With r²SCAN+rVV10, we obtain for a Cl atom (bonded to Ir of the surface) of adsorbed atomic Cl on (111) surface of iridium with 25% of its fcc hollows occupied by oxygen in a 2×2 superstructure (coverage 0.98 per nm²) a bond length Cl-Ir (to the surface) of 2.29 Å and a height above the adsorbate-free surface's top heavy atom of 1.1 Å.